First-principles data

B3LYP gives omeiite (OsAs2) a computed E_gap of 1.7 eV. In experiments on it, the optical gap is 0.9 eV (298 K, approximate, diffuse reflectance).